Computed values

[r2SCAN+rVV10] slab model of the orthorhombic Pbcn ZrO₂ (101) surface (free-standing, 8 cation layers), indexed on a 5.0 × 5.6 × 5.2 Å cell, with 2 H2O taken up on each face per 41 Å² cell (remark: not checked against measurements; the Pbcn crystal isn't quite a minimum; it may have no barrier to the lower form; only metastable): Δd_1,2/d_bulk (cation layers counted from the surface, average of both surfaces) = -13.9 %, Δd_2,3/d_bulk (cation layers counted from the surface, average of both surfaces) = 6.8 %, Δd_3,4/d_bulk (cation layers counted from the surface, average of both surfaces) = -6.3 %, Δd_4,5/d_bulk (cation layers counted from the surface, average of both surfaces) = 5.6 %
[r2SCAN+rVV10] unsupported 8-cation-layer Hf₀.₅Zr₀.₅O₂ (011) slab cleaved from the monoclinic P21/c phase, Hf and Zr in alternate planes, with 3 H2O taken up on each face per 38 Å² cell (remark: not checked against measurements; sensitive to the arrangement of H): percent change in the distance between cation planes 1 and 2 with respect to the bulk (counting from the side with the higher vacuum level) = 4.6 %, percent change in the distance between cation planes 2 and 3 with respect to the bulk (counting from the side with the higher vacuum level) = -1.5 %, percent change in the distance between cation planes 3 and 4 with respect to the bulk (counting from the side with the higher vacuum level) = 2.8 %, percent change in the distance between cation planes 4 and 5 with respect to the bulk (counting from the side with the higher vacuum level) = -0.8 %, percent change in the distance between cation planes 5 and 6 with respect to the bulk (counting from the side with the higher vacuum level) = 2.8 %, percent change in the distance between cation planes 6 and 7 with respect to the bulk (counting from the side with the higher vacuum level) = -1.6 %
[r2SCAN+rVV10] unsupported 6-cation-layer HfO₂ (100) slab cleaved from the monoclinic P21/c phase, with 2 NH3 taken up on each face per 27 Å² cell (remark: not checked against measurements): Δd_1,2/d_bulk (cation layers counted from the surface, average of both surfaces) = -1.4 %, Δd_2,3/d_bulk (cation layers counted from the surface, average of both surfaces) = 0.1 %, Δd_3,4/d_bulk (cation layers counted from the surface, average of both surfaces) = -0.2 %
[r2SCAN+rVV10] free-standing slab model of the anatase (I41/amd) TiO₂ (101) surface containing 4 cation layers, 2×1 cell, with 4 H2O taken up on each face per 39 Å² cell (remark: not checked against measurements): Δd_1,2/d_bulk (cation layers counted from the surface, average of both surfaces) = 0.2 %, Δd_2,3/d_bulk (cation layers counted from the surface, average of both surfaces) = -0.2 %